TiNbPd$_2$ intermetallic (P4/mmm, #123) / rMS-RPBEl / electronic density of states near the Fermi level (within about 0.2 eV): 1.004 states/eV per atom / Fermi-surface average of v$_F$: 4.138 10⁵ m/s